Computed values

When perovskite YGaO3 (space group Pnma) is calculated with PBEsol, the theoretical smallest direct gap is 3.979 eV. When Ta5NbC6 (space group C2/m) (-0.8% uniaxial strain parallel to [100]) is calculated with PET-OMAD-S (machine-learned potential), the volume per atom is 10.9 Å³/atom. When a sheet of CoBrCl (+1.5% biaxial strain in its plane) is calculated with MACE-MPA-0 (machine-learned potential), the lowest optical-branch frequency at the BZ center (negative for an imaginary mode) is 70.15 cm-1. We ran PBEsol on LaScTa2O8 (space group Cm) (remark: doubtful) and found that its mh* (harmonic average over directions) is 4.314 m0.